DFT results

Ga at a Σ3(110) twist GB in bcc Mo, substituting on the most compressed Mo site, one solute atom per 0.84 nm²
functional: r2SCAN
remark: this method missed its lab check
segregation energy relative to a substitutional site in bulk Mo (negative = favorable segregation): 0.11 eV

first transition state in the aqueous oxidation of the Si-Si bond of SiF3-Si(SiH3)2GeH3 (a cluster model of SiGe) by H2O2, 3 further explicit waters, etchant at 1 mol/L, multistep oxidation; at this point: Si-O forms and H transfer
functional: B3LYP-D4/C-PCM
silicon–silicon separation along the bond to the leaving group: 2.354 Å
imaginary frequency magnitude: 514 1/cm
silicon–oxygen separation along the forming bond: 1.913 Å
angle of the bond being formed to the leaving-group bond: 87 deg

(10-10) face of beta-Si3N4 bearing 4.5 NH2 and 4.5 NH species per square nanometre, surface N atom (bonded to 2 H and Si, and to Si of the adsorbate; donating an H bond to N; level with the adsorbate-free surface's top heavy atom; one of 2 alike) beside intact adsorbed SiH2Cl2, coverage 0.76 per nm²
functional: PBEsol ΔSCF on r2SCAN+rVV10 geometries
remark: its lab check passed, but had no case like this
N 1s binding energy (referenced to the vacuum level of the adsorbate-free surface, calibrated to one measured line): 403.38 eV
N 1s binding energy shift relative to the substrate peak: 1.91 eV

amorphous La2Hf2O7, reaction Hf-O + HF → Hf-F + H-O of one molecule with one Hf-O bond, at one 2.3 Å bond picked as typical, with the attacked Hf bonded to 7 O, and the leaving O to 3 Hf and 2 La at angles of 80°, 93°, 99° and 159° to the bond
functional: r2SCAN+rVV10
remark: this method missed its lab check on reaction energies; a learned potential made the glass; other bonds change too; the search is unsure in glasses with a metal; the molecule falls apart with no barrier; the attacked bond doesn't fully break
E(product) − E(empty glass) − E(free molecule): -0.22 eV

Ar grain-boundary diffusion in fcc Rh along the Σ5 (310)[001] symmetric tilt boundary
functional: r2SCAN
remark: this method missed its lab check
activation enthalpy of diffusion in the [001] direction, including any defect formation enthalpy: 2.06 eV
activation enthalpy of diffusion in the [1-30] direction, including any defect formation enthalpy: 2.22 eV

alpha-Al2O3, yttrium–yttrium complex (YAl–YAl), charge -1, spin 1/2, about C1 symmetry, nucleus: Y with 7 O at 2.08 to 3.05 Å, part of the defect and with the most spin
functional: HSE06
remark: hardly checked against measurements for such a metal; the orbital term is left out, and may be large; the isotropic part lacks core polarization
isotropic hyperfine constant a of yttrium-89: -82.6 MHz
anisotropic ⁸⁹Y hyperfine parameter b (A∥ = a + 2b): -7.41 MHz

the gas-phase oxidative addition Rh(Me-amd)(CO) + HI → RhH(Me-amd)I(CO), Me-amd: N,N'-dimethylacetamidinate
functional: ωB97X-D3(BJ)
Hirshfeld stockholder charge of the first reactant's rhodium atom: 0.21 e
d(I–H) of the reacting bond in the second reactant: 1.61 Å
Mayer bond order of the second reactant's reacting iodine–hydrogen bond: 0.99
Hirshfeld atomic charge q(I) in the second reactant: -0.06 e

amorphous Ga-Zn mixed oxide with a molar Ga-to-Zn ratio of 2:1, O atom (of those within 4 Å) whose 1s level changes most at an O vacancy (charge 0)
functional: r2SCAN ΔSCF
remark: not checked against measurements; a learned potential made the glass; some sites include a lasting rearrangement of the glass
relative O 1s binding energy (O mean in the defect-free film set to zero), mean across the 3 sites with 1 Ga + 3 Zn coordination: 0.08 eV

V_C near the interface of SiO2 on the polar faces of 4H-SiC, model 3, 3.2 Å into the 4H-SiC from interface 2, the C face, (000-1), of 4H-SiC against SiO2, at a site bonded to 4 Si
functional: TASK
remark: one site in one model; includes a wider rearrangement of the stack; involves a charge that breaks a bond of the interface's own; the same calculation in HSE06 missed its lab check
+2/0 CTL referenced to the 4H-SiC VBM: 0.93 eV

interstitial H near the interface of amorphous SiO2 on β-Ga2O3(-201), 5.2 Å into the β-Ga2O3 from interface 2, bonded to 1 O at charge +1, bonded to 2 Ga at charge -1
functional: HSE06
remark: one site in one model; its depth differs with its charge; this method missed its lab check; includes rebonding
ΔQ (+1/-1): 5.9 amu^½ Å

otherwise clean Si(001)-2×1 with one Sb atom in the nearest like top site not bonded to the site, reaction Cl* + H* → HCl(g) (recombinative desorption) at neighbouring atoms of two dimers in one row (Si-Cl and Si-H), 2.36 nm² cell
functional: HSE06-D3(BJ)//r2SCAN+rVV10
remark: not checked against measurements
overall reaction energy, products separated: 2.77 eV

Al2O3/Al0.25Ga0.75N(0001), Al atom (bonded to 4 O at 1.77 to 1.88 Å; 2.0 Å from the defect's centre; 2.8 Å into the amorphous Al2O3 from the interface at the Ga face (0001) of Al0.25Ga0.75N) at an O vacancy (charge +1; spin moment 1 μB; 3.0 Å into the amorphous Al2O3 from the interface at the Ga face (0001) of Al0.25Ga0.75N) in a stack
functional: HSE06
remark: one small model of the interface; the glass has partly ordered
aluminum partial atomic charge (IAO scheme, ground state): 1.15 e

amorphous indium gallium zinc oxide with an atomic ratio of In:Ga:Zn = 2:1:2, O atom (bonded to 2 In and 1 Ga; 3.74 Å from the defect) at an O vacancy (charge +2; the missing O was bonded to 3 In and 1 Zn; nearest metals Zn at 2.0 Å, In at 2.2 Å, In at 2.6 Å, Zn at 2.8 Å and In at 3.2 Å)
functional: LAK on r2SCAN geometries
remark: such values missed their lab check; a learned potential made the glass
¹⁷O quadrupole coupling constant (C_Q): 3.83 MHz

α-cristobalite SiO2(101) with 4.9 single silanols per nm², band of the O-H stretch of hydrogen-bonded OH bonded to Si (one mode per cell) at the reacting site after the step O-SiMe3* + InMe3 → O-InMe2* + SiMe4 (earlier: SiMe3(NMe2) binds at O-H and loses NMe2 as HNMe2), 1.6 nm² cell
functional: PBEsol
remark: not checked against measurements; another conformer than in r2SCAN+rVV10; the product may have lower forms
infrared intensity per cell for polarization perpendicular to the surface: 7.7 km/mol

a-GeSe, reaction Ge-Se + NH3 → Ge-NH2 + H-Se of one molecule with one Ge-Se bond, lowest found in a search over such bonds
functional: rev-vdW-DF2 on r2SCAN+rVV10 geometries
remark: the same calculation in r2SCAN+rVV10 missed its lab check on reaction energies; a learned potential made the glass
E(product) − E(empty glass) − E(free molecule): 0.43 eV

H interstitial defect in amorphous SnO2, mean over 15 sites with 2 Sn around the hydroxyl's O, Fermi level at the conduction band minimum, against ½H2
functional: HSE06
remark: a learned potential made the glass; not checked against measurements
defect formation energy E^f[X^q] for q = +1: -1.54 eV

pristine NiSi(010) in the Pnma setting with b as the smallest lattice parameter, C atom (bonded to 3 H and N; C-N 1.48 Å; one of 2 alike) of intact adsorbed Ta(NMe2)5, coverage 0.44 per nm²
functional: PBEsol ΔSCF on r2SCAN+rVV10 geometries
remark: its lab check passed, but had no case like this; the thin slab distorts; the surface is metastable, as it has a lower form; at best metastable, as a reacted form is lower
BE(C 1s) relative to the Fermi edge with single-line experimental calibration: 285.52 eV

α-quartz GeO2 [#152], zinc in an interstitial position (Zn(i)), in the lowest form on its migration path
functional: PBEsol
remark: a rival form or path lies close; not checked against measurements
charge-state +2 relaxation volume, Fermi level pinned to the valence band edge: 8.7 Å^3
V_rel (q = +2, E_F = CBM): 18.7 Å^3

MoO2Cl2 adsorbed on bare anatase TiO2(001), coverage 0.78 per nm², intact
functional: r2SCAN+rVV10
remark: partly dissociated, with a bond stretched by over 18%; the real surface's reconstruction is left out; the surface is metastable, as it has a lower form; a bond of the surface opens
Bader charge on the adsorbate (net, positive for electron loss): -0.21 e
change in vacuum level on adsorption: 1.08 eV

m-ZrO2, gallium–vacancy complex (GaZr–VO), charge +2, spin 1/2, on the O site with 3 Zr at a mean 2.09 Å, about C1 symmetry, nucleus: Zr with 7 O at 2.03 to 2.68 Å, 2.68 Å from the atom with the most spin
functional: r2SCAN on HSE06 geometries
remark: the isotropic part lacks core polarization; in a test radical the isotropic part was over 25% off the all-electron value
⁹¹Zr anisotropic hyperfine coupling constant b (A∥ = a + 2b): 0.27 MHz

amorphous In-Zn mixed oxide with a molar In-to-Zn ratio of 5:1, H atom (of a hydroxyl; nearest O at 0.987 and 1.87 Å; its O has In at 2.17 Å (which has 6 O), In at 2.25 Å (6 O), In at 2.25 Å (5 O)) at interstitial H (charge +1; as a hydroxyl; nearest metals In at 2.6 Å, In at 2.7 Å, In at 2.7 Å, In at 2.8 Å and In at 2.8 Å)
functional: r2SCAN
remark: such values missed their lab check, which had only other elements; a learned potential made the glass
quadrupolar coupling C_Q(²H): 0.228 MHz
asymmetry parameter η of the electric field gradient tensor: 0.02

Ru(0001) with one hcp-bound O atom per four top-layer Ru atoms (2×2 periodicity), C atom (bonded to 3 H and C; one of 2 alike) of intact adsorbed Hf(MeCp)2Me(OMe), coverage 0.57 per nm²
functional: PBEsol ΔSCF on r2SCAN+rVV10 geometries
remark: not checked against measurements; at best metastable, as a reacted form is lower
core-level C 1s binding-energy shift (relative to C bonded to 3 H and C in gaseous Hf(MeCp)2Me(OMe), after adding the adsorbate-free surface's work function): -0.80 eV

added nickel atom in borosilicate glass with B:Si = 4:15, charge +1, mean over cells
functional: r2SCAN
remark: not checked against measurements; the glass is a bond-switching model
energy barrier to migrate 10 Å from the most stable site: 0.76 eV

GaN, indium–vacancy complex (InGa–VN), in its lowest form at each charge
functional: r2SCAN
remark: one charge would lose its carrier to a band; not checked against measurements
E(+/0) - E_VBM: 2.41 eV
dε(+1/0)/dP, referenced to the VBM: -3 meV/GPa
pressure coefficient of the depth of the (+1/0) charge transition level below the conduction band edge: 38 meV/GPa